| Compound | System | Theory | Remark | Computed Γ-point band gap of the cell before the molecule is introduced [eV] | Computed Γ-point electronic gap of the cell in the initial state (molecule in place, not yet reacted) [eV] |
|---|---|---|---|---|---|
| non-crystalline GeO2 | reaction Ge-O + HCl → Ge-Cl + H-O of one molecule with one Ge-O bond, one typical bond, r = 1.74 Å, θ(Ge–O–Ge) = 127°, nearest neighbors of attacked Ge: 4 O, of leaving O: 2 Ge | PBE0-D3(BJ) on r²SCAN+rVV10 geometries | a learned potential made the glass | 6.01 | 5.17 |
| non-crystalline Na2Si2O5 | reaction Na-O + H2 → Na-H + H-O of one molecule with one Na-O bond, for cleavage of one typical Na–O bond of length 2.23 Å, Na center bound to 5 O, departing O bound to 1 Si and 3 Na, angles at O of 97°, 97° and 134° to the bond | PBE0-D3(BJ) on r²SCAN+rVV10 geometries | a learned potential made the glass | 6.20 | 6.29 |